DFT results

B20 PtAl (P213), Mn substituting for Pt, 6.25% Mn; DFT (PBEsol); density of electronic states g(E) within roughly 0.4 eV on either side of the Fermi level 0.240 states/eV per atom; spin polarisation near the Fermi level -39.80 %; net μ_spin per cell 3.675 μB; max. atomic spin moment ms 3.226 μB
Mo7CrN8 (P3m1); r2SCAN meta-GGA; density of electronic states g(E) within roughly 0.4 eV on either side of the Fermi level 0.389 states/eV per atom
AlB3P2As2 (#156); TASK; density of electronic states g(E) within roughly 0.4 eV on either side of the Fermi level 0.084 states/eV per atom
Al8Fe4U (#12), neutral hydrogen in an interstitial position, simulation box of 26 atoms; DFT (PBEsol); density of electronic states g(E) within roughly 0.4 eV on either side of the Fermi level 0.924 states/eV per atom; spin polarisation near the Fermi level 22.11 %; net μ_spin per cell 12.45 μB
RuZr6Si2 (#189); WC; density of electronic states g(E) within roughly 0.4 eV on either side of the Fermi level 1.009 states/eV per atom
Mo15CuN16 (#156); vdW-DF3-opt1; density of electronic states g(E) within roughly 0.4 eV on either side of the Fermi level 0.426 states/eV per atom
ThSi2-type YSi2 (I41/amd); rev-vdW-DF2; density of electronic states g(E) within roughly 0.4 eV on either side of the Fermi level 0.445 states/eV per atom
spinel VMg2O4, substitutional zirconium on the vanadium site, 1/4 substitution; optPBE-vdW; density of electronic states g(E) within roughly 0.4 eV on either side of the Fermi level 0.284 states/eV per atom; spin polarisation near the Fermi level 99.15 %; net μ_spin per cell 2.999 μB; max. atomic spin moment ms 1.060 μB